compound  symmetry  case  theory  remark  result
α-Al2BaGe2  -  r2SCAN structure, axes b < a < c  HSE  its Fermi surface is small, so slight doping could change this greatly  ballistic conductance per area (across the (111) plane) 0.0242 ×10¹⁵ S/m²
Ru  P63/mmc  freestanding 2.99-nm-thick (0001)-oriented thin film, 14 atomic layers, with 7.9 O atoms/nm² adsorbed in an ordered layer on the top face, 300 K, current along [11-20]  PBEsol on rescaled r2SCAN geometries  not checked against measurements; a slightly lower magnetic state may exist  ballistic conductance per width (Fermi level shifted by -0.2 eV) 49.0 G₀/nm; ballistic conductance per width (Fermi level shifted by -0.1 eV) 49.1 G₀/nm; ballistic conductance per width (Fermi level shifted by +0.1 eV) 50.8 G₀/nm; ballistic conductance per width (Fermi level shifted by +0.2 eV) 51.6 G₀/nm
tetragonal HfO2:La,W (P42/nmc, 12.5% La and 6.25% W relative to all cations)  -  stress-free, one quasi-random Hf26La4W2O64 cell  DFT-LDA  the same calculation in r2SCAN+rVV10 missed its lab check; the tetragonal cell is distorted, and is tetragonal only on average  energy relative to the polar Pca21 phase -17.6 meV per formula unit
a single Mo adatom on Cu(111) with Sn in a quarter of its top layer  -  -  transition-state theory on PBEsol with r2SCAN+rVV10's prefactor  not checked against measurements; functionals disagree on its spin; the added element's arrangement is assumed  rate per path of hopping in the easiest direction (25 °C) 54000 s⁻¹; rate per path of hopping in the easiest direction (100 °C) 1.7e+06 s⁻¹; rate per path of hopping in the easiest direction (250 °C) 8.9e+07 s⁻¹; rate per path of hopping in the easiest direction (400 °C) 7.9e+08 s⁻¹
Cl on O's site in amorphous Ga-Zn oxide (Ga:Zn = 1:5)  -  Fermi level at the conduction band minimum, against ½Cl2 and ½O2  DD-PBE0  a learned potential made the glass; not checked against measurements; some of its traps are shallow in r2SCAN, and may ionise in a larger cell  standard deviation over sites of the formation energy (charge -1) 0.60 eV
alpha-quartz SiO2  P3221  complex of hydrogen at an interstitial site and magnesium at the silicon position, charge 0, spin 1/2, about C1 symmetry, nucleus: Si with 4 O at 1.61 to 1.62 Å, 3.81 Å from the atom with the most spin  DD-PBE0 on HSE06 geometries  -  net spin on the atom (in its Voronoi cell) -0.002 electrons
gaseous Fe(tfac)3  -  tfac: trifluoroacetylacetonato  ωB97M-V//PBE0-D3(BJ)  a ground state's spin is unsure  ground-state spin multiplicity 6
gas-phase reaction CoCp(CO)(NMe3) → CoCp(CO) + NMe3  -  -  ωB97M-V//PBE0-D3(BJ)  this method missed its lab check; a ground state's spin is unsure  bond dissociation enthalpy at 298 K 62.4 kJ/mol; Gibbs energy of reaction at 298 K and 1 bar 17 kJ/mol; Gibbs energy of reaction at 500 K and 1 bar -15 kJ/mol; Gibbs energy of reaction at 700 K and 1 bar -47 kJ/mol
Ta  Im-3m  freestanding 0.83-nm-diameter nanowire oriented along the [110] direction, 14 atoms per repeat  r²SCAN  -  share of the bulk's bonds lost in the ideal cut (bonds of up to 3.44 Å) 37 %; share of undercoordinated atoms in the ideal cut 86 %
F_O defect in a-In-Ga-O (In/Ga = 3/1)  -  at an O site originally bonded to In at 2.14 Å, In at 2.19 Å, In at 2.28 Å, Fermi level at the conduction band minimum, against ½F2 and ½O2  HSE06 (relaxed in HSE06)  a learned potential made the glass; not checked against measurements; one site in one model  formation energy (charge +1) -1.58 eV; formation energy (charge -1) 1.70 eV
In-Ga-Zn oxide (amorphous, 4:2:3 metal atomic ratio)  -  O atom (bonded to 1 In, 1 Ga and 1 Zn; 3.83 Å from the defect) at an O vacancy holding one H (charge -1; as H on metal; the missing O was bonded to 2 In and 2 Zn; nearest metals Zn at 1.8 Å, Zn at 1.9 Å, In at 2.1 Å, In at 2.5 Å and Zn at 3.6 Å)  HSE06 on r2SCAN geometries  such values missed their lab check; a learned potential made the glass; it may ionize in a larger cell; metals trap two of the electrons, and in HSE06 such forms are almost never as stable as charge +1; the sign means little, as η is near 1  quadrupole coupling C_Q of ¹⁷O 4.59 MHz
S–Rb pair (neutral atoms, isolated)  -  lowest electronic state found, head-on collision, by centre-of-mass energy  scalar-relativistic MP2  not checked against measurements  distance of closest approach (at 1000 eV) 0.528 Å; distance of closest approach (at 3000 eV) 0.3507 Å
rhombohedral AlLaO3  -  complex of hydrogen at an interstitial site and a vacant aluminum site, in its lowest form at each charge  HSE  rough, as the host's stress is far from linear; not checked against measurements  lowest principal value of the elastic dipole (positive if it expands the crystal) (charge -2, Fermi level at the valence band top) 5.4 eV; middle principal value of the elastic dipole (positive if it expands the crystal) (charge -2, Fermi level at the valence band top) 11.1 eV; highest principal value of the elastic dipole (positive if it expands the crystal) (charge -2, Fermi level at the valence band top) 11.5 eV
amorphous Si3N4 film surface with NH2 and NH site densities of 4.3 and 4.3 nm⁻², respectively  -  reaction [C2H2N3]* + Mo(CO)6 → [C2H2N3]Mo(CO)5* + CO at a full inhibitor layer of 1,2,4-triazole (bound by triazole + NH2* → C2H2N3* + NH3; 3.4 per nm²), 1.16 nm² cell, gas at 10 Pa  transition-state theory on optB88-vdW//r2SCAN+rVV10  not checked against measurements; its edge-sharing tetrahedra may be unusually reactive; one patch of a glass that a learned potential made; the slab has a lower form; with estimated vibrations  log10 of the net rate per site in s⁻¹, ignoring competing reactions (150 °C) -5.9; log10 of the net rate per site in s⁻¹, ignoring competing reactions (250 °C) -4.7; log10 of the net rate per site in s⁻¹, ignoring competing reactions (350 °C) -3.9
TiO2 (rutile)  -  (001) film at +3% biaxial strain, space group I-4, the ideal rutile cell's axes a ≤ b, single domain at 0 K and fixed strain  r2SCAN+rVV10 with PBEsol's Born charges and ε∞  this method missed its lab check; undoped rutile TiO2 comes out much too soft  mean static permittivity 140; static permittivity normal to the film 198; static permittivity along a 112; static permittivity along b 112; static permittivity along c 198
gas-phase dissociative electron attachment e⁻ + CHF2CHF → CHF=CHF + F⁻  -  parent molecule: 1,2,2-trifluoroethyl radical  B2GP-PLYP-D3(BJ)//ωB97X-D3(BJ)  not checked against measurements  thermochemical threshold energy at 0 K -0.98 eV
W(110) with one W atom 4.4 Å below the surface replaced by F  -  F relaxes off the site  BEEF-vdW on rescaled rev-vdW-DF2 geometries  the same calculation in rev-vdW-DF2 missed its lab check on pure metals  substitution energy (F taken from gaseous HF minus ½ H2, W returned to solid W) 4.89 eV
rutile SnO2  P42/mnm  complex of antimony at the tin position and nitrogen at the oxygen position, charge 0, atom: Sb with 1 N at 1.96 Å and 5 O at 2.03 Å, part of the defect  r2SCAN ΔSCF  such values missed their lab check, which had only other elements  core-level Sb 3d binding-energy shift (relative to Sb on Sn's site at charge +1) -0.86 eV; initial-state part of the Sb 3d shift (relative to Sb on Sn's site at charge +1) -0.80 eV; final-state (screening) part of the Sb 3d shift (relative to Sb on Sn's site at charge +1) -0.06 eV
gaseous SnCpCl3  -  name: trichloro(cyclopentadienyl)tin  ωB97M-V//ωB97X-D3(BJ)  -  Sn 5s share of the extra electron's orbital in the relaxed anion 30 %; C 2p share of the extra electron's orbital in the relaxed anion 29 %; Cl 3p share of the extra electron's orbital in the relaxed anion 23 %; Sn 5p share of the extra electron's orbital in the relaxed anion 13 %; root-mean-square radius of the extra electron's orbital in the relaxed anion 2.4 Å
PtSi  Pnma  fluorine at an interstitial site  GGA-PBEsol  the crystal distorts easily, so it may depend on the cell; a host atom left its site as it relaxed  relaxation volume (192-site supercell) 14.1 Å³; distance from the defect atom to the nearest Si atom 1.62 Å; Bader charge of the F defect atom -0.90 e
breaking of the Si-N bond by F⁻(aq) in silicon nitride modeled as the cluster Si(NH2)F2-NHSiH3  -  3 further explicit waters, etchant at 1 mol/L, associative path  r2SCAN-D4/SMD//B3LYP-D4  this method missed its lab check; the change with temperature is unreliable; ωB97M-V's Si-N barriers are far below those from measured etch rates  log10 of the Eyring rate per bond in s⁻¹ (80 °C, 1 mol/L of etchant) 3.8
zincite (ZnO)  -  complex of tin at the zinc position and aluminum at the zinc position, charge +1  r²SCAN  such values missed their lab check, which had only other elements  initial-state Zn 2p binding-energy shift from the perfect crystal (one atom 2.7 Å from the defect's centre) 0.60 eV; initial-state Zn 2p binding-energy shift from the perfect crystal (mean over 2 atoms 2.9 Å from the defect's centre) 0.77 eV; initial-state Zn 2p binding-energy shift from the perfect crystal (mean over 3 atoms 4.1 Å from the defect's centre, the lower in value of 2 sorts there) 0.53 eV; initial-state Zn 2p binding-energy shift from the perfect crystal (one atom 4.1 Å from the defect's centre, the higher in value of 2 sorts there) 0.61 eV; initial-state Zn 2p binding-energy shift from the perfect crystal (mean over 2 atoms 4.6 Å from the defect's centre) 0.45 eV
an adlayer of CO on Mo(110)  -  1.12 nm² cell  optB88-vdW//rev-vdW-DF2  a forced packing, past saturation  mean adsorption energy per adsorbate (negative if bound) (17.8 per nm²) -0.91 eV
one N atom on free-standing monolayer h-BN with a single B vacancy  -  -  RPBE-D3(0) on r2SCAN+rVV10 geometries  r2SCAN+rVV10 missed the one such barrier measured; changing places with one of the sheet's atoms may be far easier; partly strain, at r2SCAN+rVV10's lattice constant  energy relative to the free atom (at the transition state for passing through) -7.62 eV; energy relative to ½ N2 (at the transition state for passing through) -2.59 eV; energy relative to an adatom on the pristine sheet (at the transition state for passing through) -7.21 eV
alpha-GaN  -  gallium-on-nitrogen antisite, charge +4, atom: Ga with 4 N at 2.12 to 2.70 Å and 3 Ga at 2.43 to 2.52 Å, part of the defect  r2SCAN ΔSCF  such values missed their lab check, which had only other elements  core-level Ga 2p binding-energy shift (relative to the perfect crystal) 2.99 eV; initial-state part of the Ga 2p shift (relative to the perfect crystal) 3.54 eV; final-state (screening) part of the Ga 2p shift (relative to the perfect crystal) -0.55 eV
cubic zinc-blende GaN with 25% of the cations substituted by Gd  -  stress-free, one quasi-random Ga36Gd12N48 cell  r2SCAN+rVV10  -  effective coordination number of Ga 4.0; mean bond length of Ga 1.969 Å; effective coordination number of Gd 4.0; mean bond length of Gd 2.246 Å; effective coordination number of N 3.6; mean bond length of N 2.000 Å
gas-phase dissociative ionization e⁻ + Ru(allyl)(CO)2 → Ru(CO)2⁺ + allyl + 2 e⁻  -  -  PBE0-D3(BJ)//ωB97X-D3(BJ)  not checked against measurements  thermochemical threshold energy at 0 K 10.58 eV
Nb4N3  I4/mmm  ruthenium at the nitrogen position, the lowest of the inequivalent sites, rich limits set by the pure elements or spontaneous vacancies, ignoring other compounds  RPBE on r2SCAN geometries  not checked against measurements  solution energy (Nb-rich, Ru from bulk Ru) 4.59 eV; solution energy (N-rich, Ru from bulk Ru) 6.42 eV
gas-phase dissociative ionization e⁻ + BMe2Cl → BMe2⁺ + Cl + 2 e⁻  -  -  ωB97M-V//ωB97X-D3(BJ)  not checked against measurements  thermochemical threshold energy at 0 K 11.29 eV
reaction Rh(C2H4)2Cp(g) + 9/2 N2H4(g) → Rh(s) + 9 HCN(g) + 11 H2(g)  -  -  RPBE//rev-vdW-DF2  this method missed its lab check, putting depositions too far uphill  electronic reaction energy 8.39 eV; reaction free energy with each gas at 1 bar (200 °C) -4.10 eV; reaction free energy with each gas at 1 bar (300 °C) -6.10 eV; reaction free energy with each gas at 1 bar (400 °C) -8.12 eV
aqueous [Au(C2H3N3)(H2O)]⁺  -  linear, singlet, ligand bound by 1 ring N, protonated at ring N; ligand, in any protonation state: 1,2,4-triazole  B3LYP-D4/C-PCM with 12 explicit outer waters  -  mean bond length from Au to the ligand's ring N 2.015 Å; mean bond length from Au to water 2.056 Å; number of hydrogen bonds donated to the outer waters 3; number of hydrogen bonds accepted from the outer waters 1
gaseous Te(SiMe3)2  -  name: bis(trimethylsilyl)tellurium  ωB97X-D3(BJ)  -  Te-Si distance (center to ligand) 2.478 Å; Si-Te-Si angle 99 degrees